PSG with a 1:8 P:Si atomic ratio (modeled as Si₃₂P₄O₇₄), one NH3 molecule, at one cell's lowest site, centred 2.25 Å from the nearest atom of the undisturbed glass, closest contact N to Si 1.98 Å by r2SCAN+rVV10 (remark: not checked against measurements; the glass is a bond-switching model) => incorporation energy relative to the isolated gas species (negative if bound) -0.93 eV, ZPE correction to the solution energy 0.17 eV
F⁻ formation from gaseous SiH₂FI by electron-induced ion-pair dissociation, leaving SiH₂I⁺ by B2GP-PLYP-D3(BJ)//ωB97X-D3(BJ) (remark: not checked against measurements) => 0 K thermochemical threshold energy 10.57 eV
removal of one fluorine atom from an isolated TiF₄(OH₂) molecule to leave TiF₃(OH₂) by PBE0-D3(BJ)//ωB97X-D3(BJ) (remark: not checked against measurements) => bond dissociation energy D_0 5.35 eV
amorphous HfF₄, reaction Hf(OCH3)* + 3 F* → Hf vacancy + HfF3(OCH3)(g) at a top Hf atom (originally bonded to 6 F), 1.39 nm² cell by RPBE//r2SCAN+rVV10 (remark: not checked against measurements; one site of one small amorphous model) => energy cost of releasing the etch product from the surface into the gas phase 0.88 eV
amorphous HfO₂ with 6.7 OH groups/nm², Cl atom (bonded to Hf of the surface; accepting an H bond from O) of reacted SOCl2 (split into ClO2S (with O from the slab, on Hf) and Cl (on Hf)), coverage 0.84 per nm² by PBEsol ΔSCF on r2SCAN+rVV10 geometries (remark: not checked against measurements; one small patch, and a learned potential made the glass; other products may be lower) => Cl 2p3/2 XPS chemical shift referenced to the Cl atom bonded to S in the free SOCl₂ molecule -4.39 eV
bare Cu(111), reaction HfCp2Me2 → Hf(C5H5)Me2* + C5H5* (HfCp2Me2 = bis(cyclopentadienyl)dimethylhafnium), 0.88 nm² cell, gas at 10 Pa by transition-state theory on r2SCAN+rVV10 (remark: this method missed its lab check on sticking probabilities; crowded by its periodic images; with estimated vibrations) => log10 of the frequency factor for reaction of the adsorbed molecule in s⁻¹ at 250 °C 11.5, decadic logarithm of the rate coefficient in s⁻¹ for reaction out of the adsorbed state at 250 °C 0.4
phosphorus–copper neutral-atom pair in isolation, lowest electronic state found, the interaction energy over the bare nuclei's repulsion by scalar-relativistic r2SCAN (remark: not checked against measurements) => Coulomb screening factor for atoms 0.2 Å apart 0.265, Coulomb screening factor for atoms 0.25 Å apart 0.207, Coulomb screening factor for atoms 0.3 Å apart 0.163, Coulomb screening factor for atoms 0.35 Å apart 0.128, Coulomb screening factor for atoms 0.4 Å apart 0.101, Coulomb screening factor for atoms 0.45 Å apart 0.0815
cubic diamond (C), Cl interstitial, charge -1 by DFT-r2SCAN => minimum principal value of the onsite force-constant tensor Φii of the chlorine atom 16.4 eV/Å², on-site force constant of Cl along the intermediate principal axis 51.0 eV/Å², maximum principal value of the onsite force-constant tensor Φii of the chlorine atom 93.5 eV/Å²